R-3m PtCoO2(0001) on Pm-3m TaIr3(111) by r2SCAN+rVV10 → ideal work of separation (W_sep) 6.61 J/m2, minimum interfacial distance 2.73 angstrom, work function difference (PtCoO2 minus TaIr3) 0.0734 eV
SiO2(101) [P41212] covered by YOF(0001) [R-3m] by r2SCAN+rVV10 → minimum interfacial distance 1.60 angstrom, interface dipole -2.79 eV
W2C(010) [Pbcn]/ZrS3(001) [P21/m] stack by r2SCAN+rVV10 with HSE06 band edges (remark: this method failed a lab check: a barrier's change between two metals on one substrate) → Φ_Bn 0.307 eV, Φ_Bp 1.66 eV
YCuO2(11-20) [P63/mmc] covered by Ir4Si5(001) [P21/m], fit 2 by r2SCAN+rVV10 → minimum interfacial distance 1.69 angstrom, interface dipole 1.46 eV
Cmme Pb2OClF(111) on Immm K2PtS2(011) by r2SCAN+rVV10 with HSE06 band edges → valence band offset E_v(Pb2OClF) − E_v(K2PtS2) -1.65 eV, conduction band offset E_c(Pb2OClF) − E_c(K2PtS2) -0.718 eV
MoO3(100) [Pnma]/Sr3P4(010) [Fdd2] heterojunction by r2SCAN+rVV10 with HSE06 band edges → valence band offset E_v(MoO3) − E_v(Sr3P4) -2.14 eV, conduction band offset E_c(MoO3) − E_c(Sr3P4) -0.434 eV
Fm-3m Pd(111) on Fm-3m HfO2(111) by r2SCAN+rVV10 → minimum interfacial distance 2.15 angstrom, interface dipole 0.208 eV
WTe2/GaGeTe heterobilayer by r2SCAN+rVV10 with HSE06 band edges → conduction band offset E_c(WTe2) − E_c(GaGeTe) 0.158 eV
calcium zinc oxysulfide in #186 by derived from HSE06 and from an estimate of the branch point (r2SCAN) → shifted branch-point energy relative to the conduction band minimum -1.763 eV
Nd2O2S(0001) [P-3m1] covered by TiS2(0001) [P-3m1] by r2SCAN+rVV10 → ideal work of separation (W_sep) 0.399 J/m2, minimum interfacial distance 3.01 angstrom, interface dipole 0.693 eV
P63/mmc MoSe2(0001) on I4/mmm Cs2HgO2(001) by r2SCAN+rVV10 with HSE06 band edges → valence band offset E_v(MoSe2) − E_v(Cs2HgO2) -0.384 eV, conduction band offset E_c(MoSe2) − E_c(Cs2HgO2) -2.39 eV
TaN(10-10) [P-6m2] covered by Ta2Se3(10-1) [P21/m] by r2SCAN+rVV10 → ideal work of separation (W_sep) 0.486 J/m2, minimum interfacial distance 3.13 angstrom, work function difference (Ta2Se3 minus TaN) -0.881 eV
Pm-3n Nb3Pt(111) on P-62m CaAgP(10-10) by r2SCAN+rVV10 (remark: this method failed a lab check: work of separation) → ideal work of separation (W_sep) 3.01 J/m2
AgAlSe2(110) [I-42d] covered by Pt(100) [Fm-3m] by r2SCAN+rVV10 (remark: this method failed a lab check: work of separation) → ideal work of separation (W_sep) 2.30 J/m2
Si4 Ti5 in #62 by DFT (r2SCAN) → energy released on reaction with solid magnesium 0.00 eV per Mg atom, relative mass increase Δm/m_0 for the first Mg uptake step 0.0 %
ZrO2-terminated BaZrO3(001) (cubic perovskite type)–Os(0001) interface by r2SCAN+rVV10 (remark: this method failed a lab check: a work of adhesion's change between two substrates) → separation work 1.27 J/m2, metal–substrate work of adhesion W_a (not exceeding 2σ_metal) 1.27 J/m2, θ_c 131 deg
SrO(100) [Fm-3m] covered by TiAl3(112) [I4/mmm] by r2SCAN+rVV10 (remark: this method failed a lab check: work of separation) → ideal work of separation (W_sep) 1.13 J/m2
P63/mmc MoS2(0001) on R-3 ZnPdF6(01-12) by r2SCAN+rVV10 with HSE06 band edges → valence band offset E_v(MoS2) − E_v(ZnPdF6) 3.28 eV, conduction band offset E_c(MoS2) − E_c(ZnPdF6) 0.827 eV
WO3(001) (monoclinic tungsten trioxide type)–Ag(111) interface by r2SCAN+rVV10 with HSE06 band edges → Φ_Bn 0.335 eV
BaSiF6(11-20) [R-3m] covered by Ta(111) [Im-3m] by r2SCAN+rVV10 → minimum interfacial distance 2.22 angstrom, interface dipole 0.826 eV
Mo0.25W0.75Te2/SnSe2 heterobilayer by r2SCAN+rVV10 with HSE06 band edges (remark: unreliable, as it has next to no gap) → conduction band offset E_c(Mo0.25W0.75Te2) − E_c(SnSe2) 1.08 eV
SrY2O4(001) [Pnma] covered by Ta(100) [Im-3m] by r2SCAN+rVV10 (remark: this method failed a lab check: work of separation) → ideal work of separation (W_sep) 2.04 J/m2
SrS(100) [Fm-3m] covered by MgRh2O4(100) [Fd-3m] by r2SCAN+rVV10 → ideal work of separation (W_sep) 1.77 J/m2, minimum interfacial distance 2.29 angstrom, interface dipole 1.79 eV
F-43m GaN(110) on Pm-3m RbCaF3(110) by r2SCAN+rVV10 → ideal work of separation (W_sep) 1.12 J/m2, minimum interfacial distance 1.88 angstrom, interface dipole 1.12 eV